Calculated properties

Crystal, Case, Functional, Remark, Result
reaction of the OH⁻ anion with GeH2(SiH3)–SiH3 (model compound for SiGe) that cleaves the Ge–Si linkage in water, "etchant at 1 mol/L, no additional explicit waters, direct adduct-free path", ωB97M-V/SMD//B3LYP-D4, this method missed its lab check; with so few waters the barrier may be far off; ωB97M-V's barriers for Ge and SiGe are far above those from measured etch rates, "overall free-energy barrier ΔG‡ (25 °C, largest climb from the reactants or any earlier minimum) 77.8 kJ mol⁻¹; decadic logarithm of the Eyring–Polanyi rate per bond in s⁻¹ at 25 °C with etchant at 1 mol dm⁻³ -0.8; decimal logarithm of the second-order Eyring rate coefficient per bond in dm³ mol⁻¹ s⁻¹ at 25 °C and infinite dilution -0.8"
the aqueous cleavage of the Ge-Si bond of Ge(OH)3-SiH3 (a cluster model of SiGe) by HF with H3O⁺, "3 further explicit waters, etchant at 1 mol/L, its parts already together, an alternative to the lowest path found, associative path", ωB97M-V/SMD//B3LYP-D4, this method missed its lab check; ωB97M-V's barriers for Ge and SiGe are far above those from measured etch rates, "overall free-energy barrier ΔG‡ (25 °C, largest climb from the reactants or any earlier minimum) 196.8 kJ mol⁻¹"
Ge-Ge bond oxidation by aqueous H2O2 in wet etching of germanium (modeled as a Ge(OH)2F-GeH3 cluster), "1 M etchant, 3 extra explicit solvent waters, competing path to the lowest found, oxidation in multiple steps", r2SCAN-D4/SMD//B3LYP-D4, this method missed its lab check; ωB97M-V's barriers for Ge and SiGe are far above those from measured etch rates, "overall free-energy barrier ΔG‡ (25 °C, largest climb from the reactants or any earlier minimum) 64.3 kJ mol⁻¹"
"the aqueous oxidation of the Ge-Si bond of GeH2-Si on an edge of a ten-atom cage cut from silicon and capped with H, as on a (100) face, with Si elsewhere (a cluster model of SiGe) by peracetic acid", "3 further explicit waters, etchant at 1 mol/L, multistep oxidation", PBE0-D3(BJ)/SMD//B3LYP-D4, this method missed its lab check; ωB97M-V's barriers for Ge and SiGe are far above those from measured etch rates, "overall free-energy barrier ΔG‡ (25 °C, largest climb from the reactants or any earlier minimum) 104.7 kJ mol⁻¹; decadic logarithm of the Eyring–Polanyi rate per bond in s⁻¹ at 25 °C with etchant at 1 mol dm⁻³ -5.6"
the aqueous cleavage of the Si-N bond of Si(NH2)(OH)2-NHSiH3 (a cluster model of silicon nitride) by HF with H3O⁺, "3 further explicit waters, etchant at 1 mol/L, its parts already together, associative path", r2SCAN-D4/SMD//B3LYP-D4, "this method missed its lab check; probably overstates the barrier, as another protonated group would leave first; rough, as its top isn't a saddle; ωB97M-V's Si-N barriers are far below those from measured etch rates", "overall free-energy barrier ΔG‡ (25 °C, largest climb from the reactants or any earlier minimum) 20.7 kJ mol⁻¹; base-10 logarithm of the per-bond Eyring rate in s⁻¹ at 25 °C and a pre-associated etchant concentration of 1 mol L⁻¹ 9.2"
"aqueous WO2(OH)-OWO2OH + HCl reaction (W–O cleavage, WO3 cluster model)", "3 extra explicit H2O, [etchant] = 1 M (pre-associated), not the lowest path found, metal first coordinates the incoming group", PBE0-D3(BJ)/SMD//B3LYP-D4, "this method missed its lab check; the metal has fewer neighbors than in many solids, so may react far more easily than its film; the metal may hold too few waters; ωB97M-V's barriers on metals are below measured ones; forms with a further bridge, which can be much lower, were left out", "overall free-energy barrier ΔG‡ (25 °C, largest climb from the reactants or any earlier minimum) 47.5 kJ mol⁻¹"
the aqueous cleavage of the Si-O bond of Si(OSiH3)(CH3)2-OSiH3 (a cluster model of a low-k organosilicate) by F⁻ with NH4⁺, "3 further explicit waters, etchant at 1 mol/L, its parts already together, associative path", LC-ωPBE-D3(BJ)/SMD//B3LYP-D4, this method missed its lab check, "overall free-energy barrier ΔG‡ (25 °C, largest climb from the reactants or any earlier minimum) 84.7 kJ mol⁻¹; base-10 logarithm of the per-bond Eyring rate in s⁻¹ at 25 °C and a pre-associated etchant concentration of 1 mol L⁻¹ -2.1"
aqueous-phase oxidation of SiH3-GeH3 (a cluster representing SiGe) at the Si-Ge bond by the ClO⁻ ion, "1 M etchant, 3 extra explicit solvent waters, competing path to the lowest found, oxidation in multiple steps", ωB97M-V/C-PCM//B3LYP-D4, "this method missed its lab check; the vibrations don't confirm a saddle; only the oxidant's O transfer was searched, and its Cl transfer may be much faster; ωB97M-V's barriers for Ge and SiGe are far above those from measured etch rates", "overall free-energy barrier ΔG‡ (25 °C, largest climb from the reactants or any earlier minimum) 57.3 kJ mol⁻¹"
"ethylenediamine-assisted reaction Si(OSiH3)3-OH + H2O (aq, Si-O cleavage, SiO2 cluster model)", "3 additional explicit water molecules, 1 M etchant, associative pathway, not the lowest path found", LC-ωPBE-D3(BJ)/SMD//B3LYP-D4, this method missed its lab check, "overall free-energy barrier ΔG‡ (25 °C, largest climb from the reactants or any earlier minimum) 60.1 kJ mol⁻¹"
the aqueous cleavage of the Ge-O bond of Ge(OH)3-OGe(OH)3 (a cluster model of GeO2) by H3PO4, "6 further explicit waters, etchant at 1 mol/L, associative path", ωB97M-V/C-PCM//B3LYP-D4, "this method missed its lab check; B3LYP-D4 and ωB97M-V disagree, so the saddle may be misplaced", "overall free-energy barrier ΔG‡ (25 °C, largest climb from the reactants or any earlier minimum) 56.8 kJ mol⁻¹; decadic logarithm of the Eyring–Polanyi rate per bond in s⁻¹ at 25 °C with etchant at 1 mol dm⁻³ 2.9"
reaction of the OH⁻ anion with In(OH)2(H2O)–AsH2 (model compound for InAs) that cleaves the In–As linkage in water, "4 additional explicit water molecules, 1 M etchant, hydrolysis", ωB97M-V/SMD//B3LYP-D4, "this method missed its lab check; the metal has fewer neighbors than in many solids, so may react far more easily than its film; the metal may hold too few waters; ωB97M-V's barriers on metals are below measured ones", "overall free-energy barrier ΔG‡ (25 °C, largest climb from the reactants or any earlier minimum) 109.1 kJ mol⁻¹; decadic logarithm of the Eyring–Polanyi rate per bond in s⁻¹ at 25 °C with etchant at 1 mol dm⁻³ -6.3"
Zr-O bond-breaking reaction in aqueous etching of Zr silicate by the F⁻ ion (cluster model Zr(OSiH3)2(OH)-OSiH3), "3 additional explicit waters, etchant concentration 1 mol L⁻¹, via initial coordination of the entering ligand to the metal, not the lowest route located", PBE0-D3(BJ)/SMD//B3LYP-D4, "this method missed its lab check; the metal has fewer neighbors than in many solids, so may react far more easily than its film; the metal may hold too few waters; ωB97M-V's barriers on metals are below measured ones; forms with a further bridge, which can be much lower, were left out", "overall free-energy barrier ΔG‡ (25 °C, largest climb from the reactants or any earlier minimum) 79.7 kJ mol⁻¹"
Si-O bond-breaking step in wet etching of low-k SiCOH (modeled by the Si(CH3)(OH)2-OSiH3 cluster) by aqueous HF2⁻, "no further explicit waters, etchant at 1 mol/L, associative path", ωB97M-V/C-PCM//B3LYP-D4, this method missed its lab check; with so few waters the barrier may be far off, "overall free-energy barrier ΔG‡ (25 °C, largest climb from the reactants or any earlier minimum) 45.7 kJ mol⁻¹; decadic logarithm of the Eyring–Polanyi rate per bond in s⁻¹ at 25 °C with etchant at 1 mol dm⁻³ 4.8"
"Si–N bond cleavage by H2O, aided by H2PO4⁻(aq), in the Si(OH)3-NH2 cluster model of silicon nitride", "3 additional explicit water molecules, 1 M etchant, associative pathway, not the lowest path found", PBE0-D3(BJ)/SMD//B3LYP-D4, this method missed its lab check; ωB97M-V's Si-N barriers are far below those from measured etch rates, "overall free-energy barrier ΔG‡ (25 °C, largest climb from the reactants or any earlier minimum) 26.7 kJ mol⁻¹"
aqueous-phase oxidation of the Si-Si bond of SiH3-SiH3 (Si cluster model) by H2O2, "explicit solvation by 6 further H2O, 1 mol/L etchant, a pathway other than the lowest identified, oxidation proceeding in one step", ωB97M-V/C-PCM//B3LYP-D4, this method missed its lab check, "overall free-energy barrier ΔG‡ (25 °C, largest climb from the reactants or any earlier minimum) 140.1 kJ mol⁻¹"
the aqueous cleavage of the Ge-Ge bond of GeH2(OH)-GeH3 (a cluster model of germanium) by HF2⁻ with NH4⁺, "3 further explicit waters, etchant at 1 mol/L, its parts already together, direct path with no adduct", ωB97M-V/SMD//B3LYP-D4, this method missed its lab check; ωB97M-V's barriers for Ge and SiGe are far above those from measured etch rates, "overall free-energy barrier ΔG‡ (25 °C, largest climb from the reactants or any earlier minimum) 131.3 kJ mol⁻¹; base-10 logarithm of the per-bond Eyring rate in s⁻¹ at 25 °C and a pre-associated etchant concentration of 1 mol L⁻¹ -10.2"
reaction of the OH⁻ anion with AlCl2(H2O)–PH2 (model compound for AlP) that cleaves the Al–P linkage in water, "microsolvated with 3 more H2O, 1 mol/L etchant, alternative to the lowest pathway located, hydrolysis", DLPNO-CCSD(T)/CBS//B3LYP-D4 plus ωB97M-V/SMD solvation, "this method missed its lab check; the metal has fewer neighbors than in many solids, so may react far more easily than its film; the metal may hold too few waters; ωB97M-V's barriers on metals are below measured ones", "overall free-energy barrier ΔG‡ (25 °C, largest climb from the reactants or any earlier minimum) 55.3 kJ mol⁻¹"
the aqueous oxidation of the Si-Si bond of SiH(SiH3)F-SiH3 (a cluster model of silicon) by H2O2 with HCl, "3 further explicit waters, etchant at 1 mol/L, its parts already together, multistep oxidation", ωB97M-V/SMD//B3LYP-D4, this method missed its lab check, "overall free-energy barrier ΔG‡ (25 °C, largest climb from the reactants or any earlier minimum) 97.1 kJ mol⁻¹; base-10 logarithm of the per-bond Eyring rate in s⁻¹ at 25 °C and a pre-associated etchant concentration of 1 mol L⁻¹ -4.2"
reaction of the OH⁻ anion with In(OH)2(H2O)–PH2 (model compound for InP) that cleaves the In–P linkage in water, "microsolvated with 4 more H2O, 1 mol/L etchant, alternative to the lowest pathway located, hydrolysis", ωB97M-V/SMD//B3LYP-D4, "this method missed its lab check; the metal has fewer neighbors than in many solids, so may react far more easily than its film; the metal may hold too few waters; ωB97M-V's barriers on metals are below measured ones", "overall free-energy barrier ΔG‡ (25 °C, largest climb from the reactants or any earlier minimum) 113.2 kJ mol⁻¹"
the aqueous cleavage of the Si-H bond of Si(SiH3)(OH)2-H (a cluster model of silicon) by water (helped by NH3), "3 further explicit waters, etchant at 1 mol/L, an alternative to the lowest path found, associative path", DLPNO-CCSD(T)/CBS//B3LYP-D4 plus ωB97M-V/SMD solvation, this method missed its lab check, "overall free-energy barrier ΔG‡ (25 °C, largest climb from the reactants or any earlier minimum) 84.6 kJ mol⁻¹"
Si-O bond breaking by H3PO4 in the water-solvated Si(CH3)(OH)2-OSiH3 cluster model of a low-permittivity organosilicate, "etchant at 1 mol/L, no additional explicit waters, direct adduct-free path", ωB97M-V/C-PCM//B3LYP-D4, this method missed its lab check, "overall free-energy barrier ΔG‡ (25 °C, largest climb from the reactants or any earlier minimum) 97.1 kJ mol⁻¹; decadic logarithm of the Eyring–Polanyi rate per bond in s⁻¹ at 25 °C with etchant at 1 mol dm⁻³ -4.2"
"breaking of the Hf-O bond in a cluster model of HfO2, Hf(OH)3-OHf(OH)3, by HF with H3O⁺ participation in the aqueous phase", "route starting with metal binding of the new group, in 1 M pre-associated etchant with 3 extra explicit solvent waters", ωB97M-V/SMD//B3LYP-D4, "this method missed its lab check; the metal has fewer neighbors than in many solids, so may react far more easily than its film; the metal may hold too few waters; ωB97M-V's barriers on metals are below measured ones; forms with a further bridge, which can be much lower, were left out", "overall free-energy barrier ΔG‡ (25 °C, largest climb from the reactants or any earlier minimum) 51.6 kJ mol⁻¹; base-10 logarithm of the per-bond Eyring rate in s⁻¹ at 25 °C and a pre-associated etchant concentration of 1 mol L⁻¹ 3.8"
reaction of the HF2⁻ anion with SnF3–OSn(OH)3 (model compound for SnO2) that cleaves the Sn–O linkage in water, "3 additional explicit waters, etchant concentration 1 mol L⁻¹, via initial coordination of the entering ligand to the metal, not the lowest route located", PBE0-D3(BJ)/SMD//B3LYP-D4, "this method missed its lab check; the metal has fewer neighbors than in many solids, so may react far more easily than its film; the metal may hold too few waters; ωB97M-V's barriers on metals are below measured ones; forms with a further bridge, which can be much lower, were left out", "overall free-energy barrier ΔG‡ (25 °C, largest climb from the reactants or any earlier minimum) 86.6 kJ mol⁻¹"
the aqueous oxidation of the Si-H bond of Si(OSiH3)(SiH3)2-H (a cluster model of silicon's native oxide) by H2O2 with NH3, "3 further explicit waters, etchant at 1 mol/L, its parts already together, multistep oxidation", PBE0-D3(BJ)/SMD//B3LYP-D4, this method missed its lab check, "overall free-energy barrier ΔG‡ (25 °C, largest climb from the reactants or any earlier minimum) 65.8 kJ mol⁻¹; base-10 logarithm of the per-bond Eyring rate in s⁻¹ at 25 °C and a pre-associated etchant concentration of 1 mol L⁻¹ 1.3"
acid hydrolysis of the Hf–O bond in the HfO2 cluster model Hf(OH)F2-OHf(OH)3 by aqueous H3O⁺, "3 additional explicit water molecules, 1 M etchant, hydrolysis", r2SCAN-D4/SMD//B3LYP-D4, "this method missed its lab check; the metal has fewer neighbors than in many solids, so may react far more easily than its film; the metal may hold too few waters; ωB97M-V's barriers on metals are below measured ones; forms with a further bridge, which can be much lower, were left out", "overall free-energy barrier ΔG‡ (25 °C, largest climb from the reactants or any earlier minimum) 64.4 kJ mol⁻¹; decadic logarithm of the Eyring–Polanyi rate per bond in s⁻¹ at 25 °C with etchant at 1 mol dm⁻³ 1.5"
solution-phase oxidation of the Ge-Ge linkage of Ge(OH)3-GeH3 (a molecular cluster representing germanium) by H2O2 together with HF in water, "3 additional explicit waters, 1 M preassociated etchant, alternative (not the lowest) path, multistep oxidation", ωB97M-V/C-PCM//B3LYP-D4, "this method missed its lab check; rough, as a constrained structure stands in for a saddle; ωB97M-V's barriers for Ge and SiGe are far above those from measured etch rates", "overall free-energy barrier ΔG‡ (25 °C, largest climb from the reactants or any earlier minimum) 124.0 kJ mol⁻¹"
oxidation of the Ge–Si bond in SiGe (modeled by the cluster GeH(SiH3)2-SiH3) by H2O2 combined with HF in aqueous solution, "3 more H2O in the explicit shell, preassociated etchant at 1 mol/L, alternative to the lowest route, oxidation in one elementary step", ωB97M-V/C-PCM//B3LYP-D4, this method missed its lab check; ωB97M-V's barriers for Ge and SiGe are far above those from measured etch rates, "overall free-energy barrier ΔG‡ (25 °C, largest climb from the reactants or any earlier minimum) 142.9 kJ mol⁻¹"
the aqueous cleavage of the Si-C bond of Si(OH)2F-CH2SiH3 (a cluster model of SiC or SiCO) by water (helped by NH3), "3 further explicit waters, etchant at 1 mol/L, associative path", PBE0-D3(BJ)/SMD//B3LYP-D4, this method missed its lab check, "overall free-energy barrier ΔG‡ (25 °C, largest climb from the reactants or any earlier minimum) 121.4 kJ mol⁻¹; decadic logarithm of the Eyring–Polanyi rate per bond in s⁻¹ at 25 °C with etchant at 1 mol dm⁻³ -8.5"
Si–N bond cleavage by F⁻ in the silicon nitride cluster model SiF3-NHSi(OH)3 in aqueous solution, "3 additional explicit water molecules, 1 M etchant, associative pathway, not the lowest path found", ωB97M-V/SMD//B3LYP-D4, this method missed its lab check; ωB97M-V's Si-N barriers are far below those from measured etch rates, "overall free-energy barrier ΔG‡ (25 °C, largest climb from the reactants or any earlier minimum) 67.3 kJ mol⁻¹"
reaction of the HF2⁻ anion with Si(OSiH3)(OH)2–OSiH3 (model compound for SiO2) that cleaves the Si–O linkage in water, "4 additional explicit water molecules, 1 M etchant, associative pathway, not the lowest path found", ωB97M-V/C-PCM//B3LYP-D4, this method missed its lab check, "overall free-energy barrier ΔG‡ (25 °C, largest climb from the reactants or any earlier minimum) 58.5 kJ mol⁻¹"
"Ge–O bond-breaking reaction in aqueous OH⁻ etching of SiGe oxide, modeled by the Ge(OH)2F-OSiH3 cluster", "3 additional explicit water molecules, 1 M etchant, associative pathway, not the lowest path found", LC-ωPBE-D3(BJ)/SMD//B3LYP-D4, this method missed its lab check, "overall free-energy barrier ΔG‡ (25 °C, largest climb from the reactants or any earlier minimum) 49.7 kJ mol⁻¹"
acid hydrolysis of the Ge–O bond in the SiGe cluster model Ge(SiH3)3-OH by aqueous H3O⁺, "microsolvated by 3 extra waters, 1 mol/L etchant, associative route", ωB97M-V/SMD//B3LYP-D4, this method missed its lab check, "overall free-energy barrier ΔG‡ (25 °C, largest climb from the reactants or any earlier minimum) 35.1 kJ mol⁻¹; decadic logarithm of the Eyring–Polanyi rate per bond in s⁻¹ at 25 °C with etchant at 1 mol dm⁻³ 6.6; decimal logarithm of the second-order Eyring rate coefficient per bond in dm³ mol⁻¹ s⁻¹ at 25 °C and infinite dilution 6.6"